We ran DFT-HSE06 on TiC(111)/4H-SiC(000-1) contact with interfacial W_Ti substitution (impurity sheet density 3.05×10¹⁴ cm⁻²) (remark: the cell has a built-in field; an idealized interface; the same calculation in r2SCAN failed its lab check on Si and Ge) and found that its electron barrier is 0.59 eV and its hole barrier is 2.55 eV.

We ran r2SCAN+rVV10 with HSE06 band edges on tetragonal Hf3Si2(100)/tetragonal CuAlS2(101) (remark: this method failed a lab check: a barrier's change between two metals on one substrate) and found that its electron barrier is 1.33 eV and its hole barrier is 1.80 eV.